DFT results

zinc-blende GeSi, $\mathrm{Pt_{i}}$, ordered model, neutral
functional: HSE06 (partly with r2SCAN force constants) + T-matrix and Boltzmann transport
remark: the same calculation in r2SCAN missed its lab check; may not be converged in the phonon mesh; from a small supercell, whose images affect the defect strongly; the real, disordered material conducts heat much less well; rough, as an atom is too loosely held to be harmonic
lattice thermal conductivity κ$_L$ (300 K, 1e17 defects/cm³): 130 W/m-K
phonon thermal conductivity at 300 K and a defect density of 1 × 10¹⁸ cm⁻³: 115 W/m-K
lattice thermal conductivity at 300 K for a defect concentration of 1 × 10¹⁹ cm⁻³: 75.9 W/m-K
phononic thermal conductivity at 300 K with 1 × 10²⁰ defects per cubic centimeter: 29.3 W/m-K

aqueous-phase scission of the silicon–oxygen bond in Si(OSiH$_3$)$_2$(OH)-OH (a molecular model for SiO$_2$) by the H$_2$F$_3$⁻ ion, 3 further explicit waters, etchant at 1 mol/L, associative path
functional: LC-ωPBE-D3(BJ)/SMD//B3LYP-D4
remark: this method missed its lab check
ΔG$_{RC}$ relative to isolated reactants (T = 25 °C): 18.0 kJ/mol
ΔG$_{TS1}$ referenced to the separate reactants (Si–F bond making and H transfer, T = 25 °C): 57.4 kJ/mol
ΔG of the adduct intermediate with respect to the separate reactants at 25 °C: 31.6 kJ/mol
ΔG‡(TS2) with respect to the separated reactants for Si–O bond scission at 25 °C: 38.7 kJ/mol
ΔG$_{PC}$ relative to isolated reactants (T = 25 °C): 13.4 kJ/mol

S-substituted tetragonal HfO$_2$ (P42/nmc) with S on 6.25% of the anion sites, stress-free, Hf32O60S4 cell
functional: DFT (PBEsol)
remark: not checked against measurements; the tetragonal cell is distorted, and is tetragonal only on average
computed bandgap (counting any defect levels): 3.0 eV

NiCp(NO) adsorbed on Al/Ni-terminated NiAl(110) precovered with 22.4 Ni per nm², 0.94 nm² cell
functional: rev-vdW-DF2
remark: the surface itself rearranges; the layer rearranges into a higher form than its reference, and a lower one may exist; an adsorbed state may be short-lived
Bader net charge Q$_{ads}$: -0.45 e
Δφ on adsorption: -0.88 eV
highest harmonic vibrational frequency of the adsorbate: 3103 cm⁻¹